Computed values

Calculations on Ra4CaCu2O6(CO3) (Amm2, No. 38) with r2SCAN shifted to the HSE06 gap (remark: Its Cu is formally divalent, but has no moment here. Opposed spins weren't tried, and may lie lower and have a far wider gap, so this state and its values may be false) yield a zero-frequency electronic refractive index of 1.95, an electronic dielectric constant of 3.81, an index of refraction at 589 nm of 2.03, a birefringence Δn at long wavelengths of 0.099, an optical birefringence at 589 nm of 0.146 and an absorption threshold for vertical transitions at α = 1 μm⁻¹ of 2.32 eV.

With r²SCAN, we obtain for ZrTaO4 (P2_1/c, No. 14) a zirconium 4d occupation number per atom of 1.8, an occupied Zr 4d band centre relative to EF of -6.65 eV, a tantalum 5d occupation number per atom of 2.5, an occupied Ta 5d band centre relative to EF of -6.47 eV, an oxygen 2p occupation number per atom of 4.9 and an occupied O 2p band centre relative to EF of -6.63 eV.